Computed values

Hf2VW3 (P4/mmm) (on the lattice of Ta2VW3) was studied in HSE06, where its N(E) within ~0.2 eV of E$_{F}$ equals 1.029 states/eV per atom. Within HSE06, hexagonal close-packed W is found to have a N(E) within ~0.2 eV of E$_{F}$ of 0.675 states/eV per atom, a mean Fermi speed of 6.176 10⁵ m/s and a relative energy E$_{rel}$ (reference: Pm-3n structure) of 516.5 meV/atom.